First-principles data

We ran DFT-r2SCAN on Co4Pt2TiNiAl8 (Imm2) and found that its volume is 12.9 Å³ per atom.